Calculated properties

orthorhombic CaZrO3
functional: r2SCAN
electron-phonon coupling λ with 0.05 electrons per atom in r2SCAN: 0.41
logarithmic mean energy of the phonons that couple with 0.05 electrons per atom in r2SCAN: 26.4 meV
superconducting temperature by anisotropic theory with 0.05 electrons per atom in r2SCAN: 1.4 K
superconducting temperature with 0.05 electrons per atom in r2SCAN: 1.2 K

SbSiTe3 [R-3]
functional: r2SCAN
remark: the doped crystal may be unstable
electron-phonon coupling λ with 0.05 electrons per atom in r2SCAN: 1.44
logarithmic mean energy of the phonons that couple with 0.05 electrons per atom in r2SCAN: 6.7 meV
superconducting temperature by anisotropic theory with 0.05 electrons per atom in r2SCAN: 9.1 K
superconducting temperature with 0.05 electrons per atom in r2SCAN: 9.2 K

AcAlO3 [Pm-3m]
functional: r2SCAN
electron-phonon coupling λ with 0.05 electrons per atom in r2SCAN: 0.255
logarithmic mean energy of the phonons that couple with 0.05 electrons per atom in r2SCAN: 23.0 meV
superconducting temperature by anisotropic theory with 0.05 electrons per atom in r2SCAN: 0.0 K
superconducting temperature with 0.05 electrons per atom in r2SCAN: 0.0 K